DFT results

Crystal & Space group & Functional & Result \\
\hline
GaPt$_2$Cr & P4/mmm, #123 & DFT-r2SCAN & lattice constant a 3.986 Å; lattice constant c 3.720 Å; density 14.38 g/cm³; mean distance to the nearest neighbour 2.726 Å \\
Ta$_4$BC & P4/mbm, #127 & PET-OMat-S (machine-learned potential) & lowest optical phonon at the zone centre (negative if imaginary) 74.74 cm⁻¹ \\